DFT results

r2SCAN run on HgZn4Se3Te2 in R3m, (11-20) surface, 8.3 Å thick layer finished: calculated band gap = 1.75 eV